DFT results

| Formula | Space group | System | Theory | Remark | Result |
|---|---|---|---|---|---|
| columbite calcium metaniobate | - | - | LDA | - | longest distance from O to its first shell of neighbours 2.056 Å |
| BaZrNi8Sn2 | Cmmm | -2.25% uniaxial strain along [100] | MACE-MPA-0 (machine-learned potential) | - | volume 15.7 Å³ per atom |
| ordered In0.75Ga0.25Se | Pm | -2.4% uniaxial strain along [100] | PBE+D3(BJ) | - | mean electron mass 0.09 electron masses |
| rhombohedral BTO | - | +3% uniaxial strain along [0001], other dimensions held | rigid-ion Morse (force field) | doubtful | energy relative to the unstrained cell 11.46 meV/atom; uniaxial stress, positive in tension 9.333 GPa |